Formula	Symmetry	System	Method	Remark	ν at 50% cumulative κL [THz]	Phonon mean free path at 50% cumulative thermal conductivity [nm]
zinc-blende InP	F-43m	Ni on In's site, charge -1, 2 unpaired electrons, no free-carrier scattering, 1e20 defects/cm³, 300 K, relaxation-time approximation	PBEsol (partly with r2SCAN force constants) + T-matrix and Boltzmann transport	the same calculation in r2SCAN missed its lab check on dopants that give free carriers; the defect's scattering is probably a little low; leaves out scattering by the defect's spin or reorientation; from a small supercell, whose images affect the defect strongly; sensitive to a small gap between the defect's levels	1.3	110
InN	-	interstitial O (O_i), q = +1, S = 1/2, n_def = 1 × 10²⁰ cm⁻³, T = 300 K, RTA solution, no scattering by free electrons or holes	HSE06 (partly with r2SCAN force constants) + T-matrix and Boltzmann transport	the same calculation in r2SCAN missed its lab check on dopants that give free carriers; the defect's scattering is probably a little low; leaves out scattering by the defect's spin or reorientation; from a small supercell, whose images affect the defect strongly; rough, as an atom is too loosely held to be harmonic	1.7	280
AlN	-	As on the Al site (AsAl), q = -1, S = 1/2, n_def = 1 × 10²⁰ cm⁻³, T = 300 K, RTA solution, no scattering by free electrons or holes	r2SCAN + T-matrix and Boltzmann transport	this method missed its lab check on dopants that give free carriers; the defect's scattering is probably a little low; leaves out scattering by the defect's spin or reorientation	4.1	67
AlSb	-	O on the Sb site (OSb), 1E20 defects/cm3 of charge +1, O relaxes away from the ideal site, no phonon scattering by carriers, single-mode RTA, 300 K	r2SCAN + T-matrix and Boltzmann transport	this method missed its lab check on dopants that give free carriers; the defect's scattering is probably a little low	0.84	440
α-BeO	-	As on the O site (AsO), neutral charge state, 1 unpaired electron, defect concentration 1 × 10²⁰ cm⁻³, T = 300 K, RTA	HSE06 (partly with r2SCAN force constants) + T-matrix and Boltzmann transport	the same calculation in r2SCAN missed its lab check; leaves out scattering by the defect's spin or reorientation; from a small supercell, whose images affect the defect strongly	10	30
corundum (Al2O3)	-	S on the O site (SO), BTE-RTA, T = 300 K, n_def = 1 × 10^20 cm^-3, charge q = +4, S relaxed into a vacancy–S_i-like complex, phonon–electron scattering omitted	HSE06 (partly with r2SCAN force constants) + T-matrix and Boltzmann transport	the same calculation in r2SCAN missed its lab check on dopants that give free carriers; the defect's scattering is probably a little low	3.8	46
4H-SiC	P63mc	Al on C's site, 4H polytype, hexagonal (h) C site, charge +3, 2 unpaired electrons, Al relaxed off the site, like an interstitial beside a vacancy, no free-carrier scattering, 1e20 defects/cm³, 300 K, relaxation-time approximation	HSE06 (partly with r2SCAN force constants) + T-matrix and Boltzmann transport	the same calculation in r2SCAN missed its lab check on dopants that give free carriers; the defect's scattering is probably a little low; leaves out scattering by the defect's spin or reorientation; from a small supercell, whose images affect the defect strongly	2.4	2100
SeZn	-	vacant Zn lattice site, charge state -2, free-carrier scattering neglected, defect concentration 1 × 10²⁰ cm⁻³, T = 300 K, RTA	PBEsol (partly with r2SCAN force constants) + T-matrix and Boltzmann transport	the same calculation in r2SCAN missed its lab check on dopants that give free carriers; the defect's scattering is probably a little low; a lower structure may have been missed; this charge state may not be the stable one	1.0	170